Within r2SCAN+rVV10, tetragonal BaAu2SnBi (space group I-4m2, No. 119) is found to have a 5p-projected electron count per Ba site in the occupied bands of 6.0, a mean energy of the filled barium 5p states measured from the Fermi level of -13.77 eV, a 5d-projected electron count per Au site in the occupied bands of 9.7, a mean energy of the filled gold 5d states measured from the Fermi level of -4.57 eV, a 5s-projected electron count per Sn site in the occupied bands of 1.7 and a mean energy of the filled tin 5s states measured from the Fermi level of -6.95 eV. Within r2SCAN+rVV10, BaSn2As2 (space group R-3m) is found to have an imaginary dielectric function ε_2 (interband only) at 0.5 eV of 2.5, an imaginary dielectric function ε_2 (interband only) at 0.75 eV of 4.9, an imaginary dielectric function ε_2 (interband only) at 1 eV of 7.5, an imaginary dielectric function ε_2 (interband only) at 1.25 eV of 13, an imaginary dielectric function ε_2 (interband only) at 1.5 eV of 15 and an imaginary dielectric function ε_2 (interband only) at 2 eV of 15.